At the DFT (PBEsol) level, a (101) thin film of LaOBr (~14 Å thick, outermost La replaced by Sb) shows an ionization potential of 5.8 eV.
At the vdW-DF3-opt2 level, the TiSrN2 (100) surface (No. 129) (5.8 Å thick film) shows an ionization potential of 3.6 eV.
According to DFT (PBEsol), Te substituting for Se in a sheet of Ni2SeS3 (1 in 6) (remark: doubtful) has an ionization potential of 5.3 eV.
According to TPSS, a nanosheet of GaSe2 (No. 2) (2 ML) has an ionization potential of 4.7 eV.
According to hybrid DFT (HSE06), the ScYRb2S4 (11-20) surface (No. 164) (7.8 Å thick film) has an ionization potential of 5.0 eV.
At the DFT (r2SCAN) level, the Zn2CdSe3 (10-10) surface (No. 157) (18.4 Å thick film) shows an ionization potential of 5.9 eV.
According to PBEsol+D3, the ordered Ga0.2Al0.8P0.8As0.2 (010) surface (No. 8) (3.9 Å thick film) has an ionization potential of 5.9 eV.
At the DFT (PBEsol) level, the BeCsBr3 (010) surface (No. 36) (14.2 Å thick film) (remark: doubtful: the cells may differ in a second way, such as a distortion that only some of them made, so their differences needn't come from the stated change) shows an ionization potential of 6.4 eV.